Compound  Symmetry  System  Method  Remark  Result
Y2ScInO  P4/mmm, No. 123  -  LDA  -  density of states within about 0.4 eV of the Fermi level 0.671 states/eV per atom
Sc4AsSbBi2  P2/m, No. 10  Sn_Sb, 1 of 4 replaced  PBEsol  -  density of states within about 0.4 eV of the Fermi level 0.288 states/eV per atom
Ti2Al3  P4/m, No. 83  Ga_Al (next to 6 Al and 6 Ti), 1 of 24 replaced  HSE06  -  density of states within about 0.4 eV of the Fermi level 0.420 states/eV per atom
Pt3Al  Pm-3m  -  PBEsol  -  density of states within about 0.4 eV of the Fermi level 0.591 states/eV per atom
VPt2Pd  P4/mmm  neutral V-on-Pd antisite, 32-atom cell  r2SCAN+rVV10  -  density of states within about 0.4 eV of the Fermi level 0.842 states/eV per atom; spin polarisation near the Fermi level 64.87 %; net spin moment of the cell 14.38 μB; largest spin moment on one atom 1.792 μB
MnFe6Ga  P-6m2, No. 187  Vac_Fe^× (site 2 of 2), supercell of 24 atoms  r2SCAN+rVV10  -  density of states within about 0.4 eV of the Fermi level 0.667 states/eV per atom; spin polarisation near the Fermi level -50.36 %; net spin moment of the cell 57.32 μB; largest spin moment on one atom 3.912 μB
PtNi5Se8  I-4m2, No. 119  -  SG4  -  density of states within about 0.4 eV of the Fermi level 0.593 states/eV per atom
Zr5C4N  Immm, No. 71  Vac_Zr^× (site 3 of 3), supercell of 30 atoms  r2SCAN  -  density of states within about 0.4 eV of the Fermi level 0.209 states/eV per atom
In2Se  P-3m1, No. 164  -  PBEsol  doubtful  density of states within about 0.4 eV of the Fermi level 0.336 states/eV per atom
La4CoSnBi  P2_1/m, No. 11  Co_Sn^×, supercell of 28 atoms  PBEsol  doubtful: it relaxed to a cell whose proportions differ from the given one's by over 8%  density of states within about 0.4 eV of the Fermi level 0.735 states/eV per atom
CaPt4Ga6  P-6m2, No. 187  -  HSE06  -  density of states within about 0.4 eV of the Fermi level 0.309 states/eV per atom
IrCoCu2Al6  P3m1  neutral Co vacancy, 40-atom cell  HSE12  -  density of states within about 0.4 eV of the Fermi level 0.188 states/eV per atom